formula; symmetry; method; remark; result
rhombohedral CaLaPTe; R3m; PET-OMAD-S (machine-learned potential); -; "shear modulus (Hill average) 28.62 GPa; Young's modulus (Hill average) 73.53 GPa; elastic constant C11 97.84 GPa; elastic constant C12 34.82 GPa; elastic constant C13 43.07 GPa; elastic constant C33 76.44 GPa"
rhombohedral cadmium aluminum bismuth oxide (Cd2AlBiO6); R3; DFT (PBEsol); -; "shear modulus (Hill average) 46.58 GPa; Young's modulus (Hill average) 126.0 GPa; elastic constant C11 258.4 GPa; elastic constant C12 129.2 GPa; elastic constant C13 90.44 GPa"
tetragonal hafnium titanium niobium nitride (HfTiNbN3); I4mm; SevenNet-0 (machine-learned potential); -; "shear modulus (Hill average) 103.5 GPa; Young's modulus (Hill average) 278.9 GPa; elastic constant C11 423.0 GPa; elastic constant C12 262.8 GPa; elastic constant C13 230.5 GPa; elastic constant C33 444.9 GPa"
rhombohedral La-Ru-Li compound La2RuLi3; R-3m; SevenNet-0 (machine-learned potential); doubtful: the cell is unstable against strain in DFT; "shear modulus (Hill average) 13.51 GPa; Young's modulus (Hill average) 37.53 GPa; elastic constant C11 79.39 GPa; elastic constant C12 68.63 GPa; elastic constant C13 28.13 GPa; elastic constant C33 98.85 GPa"
tetragonal Ta-Pd-Ga compound TaPd2Ga; P4/mmm; MACE-MPA-0 (machine-learned potential); -; "shear modulus (Hill average) 58.70 GPa; Young's modulus (Hill average) 157.7 GPa; elastic constant C11 239.3 GPa; elastic constant C12 125.0 GPa; elastic constant C13 137.2 GPa; elastic constant C33 234.2 GPa"
Ba4LiAg3P4; Imm2; DFT (PBEsol); -; "shear modulus (Hill average) 35.25 GPa; Young's modulus (Hill average) 87.06 GPa; highest zone-centre vibration of the computed cell 382.7 cm⁻¹; energy of mixing from BaAgP and BaLiP in the P63/mmc structure -0.102 meV/atom; Poisson's ratio (Hill average) 0.235; longitudinal speed of sound in a polycrystal 4.271 km/s"
monoclinic Rb2PdAsP; P21/m; MACE-MPA-0 (machine-learned potential); -; "shear modulus (Hill average) 10.79 GPa; Young's modulus (Hill average) 28.01 GPa; highest zone-centre vibration of the computed cell 365.2 cm⁻¹; energy of mixing from Rb2PdP2 and Rb2PdAs2 in the Cmcm structure -5.285 meV/atom; Poisson's ratio (Hill average) 0.298; longitudinal speed of sound in a polycrystal 3.016 km/s"
hexagonal Mo-Ni compound Mo4Ni3; P6/mmm; PET-OMat-S (machine-learned potential); -; "shear modulus (Hill average) 90.74 GPa; Young's modulus (Hill average) 241.5 GPa; elastic constant C11 365.3 GPa; elastic constant C12 213.1 GPa; elastic constant C13 128.8 GPa; elastic constant C33 471.2 GPa"
tetragonal Y2O2ClI; P4mm; DFT (PBEsol); -; "shear modulus (Hill average) 23.97 GPa; Young's modulus (Hill average) 57.28 GPa; elastic constant C11 146.3 GPa; elastic constant C12 30.63 GPa; elastic constant C13 14.72 GPa"
Hg2ZnSeTe2; Imm2; PET-OMAD-S (machine-learned potential); -; "shear modulus (Hill average) 15.18 GPa; Young's modulus (Hill average) 41.10 GPa; Poisson's ratio (Hill average) 0.353; longitudinal speed of sound in a polycrystal 3.022 km/s; transverse speed of sound in a polycrystal 1.440 km/s; elastic Debye temperature 154.7 K"
monoclinic magnesium beryllium selenide (MgBeSe2); Cm; PET-OMat-S (machine-learned potential); -; "shear modulus (Hill average) 27.54 GPa; Young's modulus (Hill average) 71.03 GPa; Poisson's ratio (Hill average) 0.290; longitudinal speed of sound in a polycrystal 5.048 km/s; transverse speed of sound in a polycrystal 2.747 km/s; elastic Debye temperature 326.8 K"
orthorhombic calcium oxide (CaO3); Aea2; MACE-MPA-0 (machine-learned potential); -; "shear modulus (Hill average) 30.29 GPa; Young's modulus (Hill average) 80.69 GPa; Poisson's ratio (Hill average) 0.332; longitudinal speed of sound in a polycrystal 6.425 km/s; transverse speed of sound in a polycrystal 3.223 km/s; elastic Debye temperature 463.3 K"
SnGe3STe3; Pm; MACE-MPA-0 (machine-learned potential); -; "shear modulus (Hill average) 14.40 GPa; Young's modulus (Hill average) 37.49 GPa; Poisson's ratio (Hill average) 0.301; longitudinal speed of sound in a polycrystal 3.021 km/s; transverse speed of sound in a polycrystal 1.611 km/s; elastic Debye temperature 176.2 K"
orthorhombic HgZn4Se3Te2; Imm2; Stillinger-Weber (force field); -; "shear modulus (Hill average) 26.34 GPa; Young's modulus (Hill average) 69.83 GPa; Poisson's ratio (Hill average) 0.326; longitudinal speed of sound in a polycrystal 4.085 km/s; transverse speed of sound in a polycrystal 2.078 km/s; elastic Debye temperature 234.1 K"
cubic Mg-Hf-Pd-In compound MgHfPdIn; F-43m; PET-MAD-S 1.6 (machine-learned potential); -; "shear modulus (Hill average) 27.72 GPa; Young's modulus (Hill average) 76.33 GPa; elastic constant C11 117.9 GPa; elastic constant C12 96.07 GPa; elastic constant C44 50.76 GPa; Poisson's ratio (Hill average) 0.377"
BaCuSn3; I4mm; MACE-MPA-0 (machine-learned potential); -; "shear modulus (Hill average) 16.55 GPa; Young's modulus (Hill average) 44.47 GPa; elastic constant C11 60.36 GPa; elastic constant C12 40.93 GPa; elastic constant C13 38.95 GPa; elastic constant C33 69.19 GPa"
Mo2PtS6; C2/m; rVV10; -; "shear modulus (Hill average) 31.92 GPa; Young's modulus (Hill average) 80.04 GPa; Poisson's ratio (Hill average) 0.254"
rhombohedral In3Ga2P2As3; R3m; MACE-MPA-0 (machine-learned potential); -; "shear modulus (Hill average) 25.60 GPa; Young's modulus (Hill average) 67.07 GPa; elastic constant C11 98.99 GPa; elastic constant C12 41.92 GPa; elastic constant C13 34.05 GPa; elastic constant C33 112.4 GPa"
triclinic Ba-Ca-Cd compound Ba7CaCd2; P1; MACE-MPA-0 (machine-learned potential); -; "shear modulus (Hill average) 7.94 GPa; Young's modulus (Hill average) 19.49 GPa; highest zone-centre vibration of the computed cell 102.9 cm⁻¹; energy of mixing from Ca4Cd and Ba4Cd in the I4/m structure 9.719 meV/atom; Poisson's ratio (Hill average) 0.227; longitudinal speed of sound in a polycrystal 2.378 km/s"
monoclinic hafnium zirconium carbide (HfZr5C); Cm; PET-MAD-S 1.6 (machine-learned potential); -; "shear modulus (Hill average) 52.32 GPa; Young's modulus (Hill average) 131.5 GPa; highest zone-centre vibration of the computed cell 504.8 cm⁻¹; energy of mixing from Hf6C and Zr6C in the P-31m structure 0.830 meV/atom; Poisson's ratio (Hill average) 0.256; longitudinal speed of sound in a polycrystal 4.689 km/s"
Hg3ZnS3Se; P3m1; MACE-MPA-0 (machine-learned potential); -; "shear modulus (Hill average) 14.50 GPa; Young's modulus (Hill average) 39.46 GPa; elastic constant C11 62.84 GPa; elastic constant C12 37.11 GPa; elastic constant C13 34.35 GPa; elastic constant C33 92.13 GPa"
tetragonal Li4SSe; P4/mmm; PET-MAD-S 1.6 (machine-learned potential); -; "shear modulus (Hill average) 31.81 GPa; Young's modulus (Hill average) 74.24 GPa; elastic constant C11 80.13 GPa; elastic constant C12 13.87 GPa; elastic constant C13 17.15 GPa; elastic constant C33 77.79 GPa"
rhombohedral hafnium palladium telluride (HfPd2Te6); R-3; PET-OMAD-S (machine-learned potential); -; "shear modulus (Hill average) 9.49 GPa; Young's modulus (Hill average) 26.20 GPa; highest zone-centre vibration of the computed cell 178.6 cm⁻¹; Poisson's ratio (Hill average) 0.380; longitudinal speed of sound in a polycrystal 2.437 km/s; transverse speed of sound in a polycrystal 1.073 km/s"
orthorhombic Si2CSn; Fmm2; DFT (PBEsol); -; "shear modulus (Hill average) 52.37 GPa; Young's modulus (Hill average) 133.8 GPa; Poisson's ratio (Hill average) 0.277; longitudinal speed of sound in a polycrystal 6.367 km/s; transverse speed of sound in a polycrystal 3.534 km/s; elastic Debye temperature 443.1 K"